Calculated properties

When a (10-10)-oriented NiAs-type BiNi surface (film 10.7 angstroms in thickness) is calculated with PBEsol, the work function φ is 4.20 eV.

When the (001) surface of monoclinic ZrO2 (P21/c) (5.3 Å film) is calculated with HSE06 (remark: doubtful: a label or description may not fit the structure that was computed), the IP is 8.09 eV.

When a (0001)-oriented WPb2 surface (P6222) (film 12.6 angstroms in thickness) is calculated with PBE, the N(E) within ~0.2 eV of EF is 0.695 states/eV per atom.

When a (11-20)-oriented 2H-indium(III) arsenide surface (film 10.7 angstroms in thickness) is calculated with HSEsol, the IP is 5.47 eV. In experiments on InAs (F-43m), the ionisation energy is 5.3 eV (photoemission threshold).